Computed values

Q: What does r2SCAN give for YSc2Hf3C6 (space group C2/m)?
A: The mean interatomic distance between carbon and its 6 nearest neighbouring atoms is 2.364 Å.

Task: estimate the r2SCAN result for RhNiAl2 (space group P4/mmm).
Answer: unit-cell edge length a 4.053 Å and c-axis length 9.216 Å

Q: What does r2SCAN-L give for Ta4NbVN6 (space group P-6)?
A: The density of electronic states g(E) within roughly 0.4 eV on either side of the Fermi level is 0.172 states/eV per atom.

Q: What does WC give for the (110) Y5SbBi4 surface (space group I4/m) (13.9 Å thick film) (remark: doubtful: it includes the strain energy of another functional's geometry)?
A: The surface energy per unit area is 0.87 J/m2.